Computed values

Crystal; Space group; Case; Functional; Calculated Eg [eV]
In3P2Sb; No. 139; under 2 GPa pressure; PBEsol; 0.00